DFT-LDA run on Ru-Pt compound RuPt (P-6m2) finished: calculated E_gap = 0.00 eV
SevenNet-0+D3(BJ) (machine-learned potential) run on NaCdI3 (sodium cadmium iodide) (C2/m) finished: lowest ω_opt(Γ) (< 0 if imaginary) = 22.03 cm-1
r2SCAN meta-GGA run on Li-Ag-Sn compound Li2AgSn (F-43m) finished: formation energy per atom = -0.37 eV/atom
HSE06 hybrid DFT run on GeSiCSn (P3m1), at 5 GPa finished: calculated E_gap = 0.00 eV
r2SCAN meta-GGA run on ordered Mg0.2Hg0.8S0.2Te0.8 (Imm2) finished: volume per atom = 32.8 Å3/atom
GGA-PBEsol run on CaNi2P2 (calcium nickel phosphide) (I4/mmm) finished: N(E) within ~0.2 eV of EF = 0.430 states/eV per atom, GH = 81.92 GPa, VRH-averaged elastic modulus E = 203.4 GPa, elastic stiffness constant C11 = 250.3 GPa, elastic stiffness constant C12 = 53.38 GPa, elastic stiffness constant C13 = 84.55 GPa
GGA-PBEsol run on SrAg2Te2 (P-3m1) (remark: doubtful: the cell is unstable against strain in DFT) finished: elastic stiffness constant C11 = 70.52 GPa, elastic stiffness constant C12 = 39.33 GPa, elastic stiffness constant C13 = 34.23 GPa, elastic stiffness constant C33 = 68.29 GPa, elastic stiffness constant C44 = -19.69 GPa
SevenNet-l3i5 (machine-learned potential) run on Mg-Sc-Cu compound MgScCu4 (F-43m), -2% uniaxial strain along [111] finished: lowest ω_opt(Γ) (< 0 if imaginary) = 89.75 cm-1
MACE-MPA-0 (machine-learned potential) run on ordered GeAl1.5Ga0.5O4 (P1) finished: volume per atom = 14.8 Å3/atom
PBEsol+SOC run on Fe-Co-Ni compound FeCoNi (I4mm) finished: calculated E_gap = 0.00 eV
MACE-MPA-0 (machine-learned potential) run on La2MnCoSi6 (Amm2), -2.25% biaxial strain in the (001) plane, other dimensions held finished: lowest ω_opt(Γ) (< 0 if imaginary) = 95.35 cm-1
HSE06 hybrid DFT run on CoNiGeSi (Pmc21) finished: formation energy per atom = -0.28 eV/atom
GGA-PBEsol run on Nb3W2Mo2 (R-3m) finished: electron-phonon resistivity at 300 K = 5.0 μΩ cm
HSE06 hybrid DFT run on Ti-Cu-Ir compound TiCu2Ir (Fm-3m) finished: calculated E_gap = 0.00 eV
HSE12s run on CuPSe (Pnma), on the lattice of CuPS finished: N(E) within ~0.4 eV of EF = 0.089 states/eV per atom
GGA-PBEsol run on Mg4AlSn (P4/mmm) finished: lowest ω_opt(Γ) (< 0 if imaginary) = 96.10 cm-1, basal-plane resistivity due to electron-phonon scattering at 300 K = 14.16 μΩ cm, phonon-limited resistivity along the c axis at 300 K = 16.99 μΩ cm, electron-phonon coupling parameter = 0.288, electronic MFP λe (T = 300 K) = 13.73 nm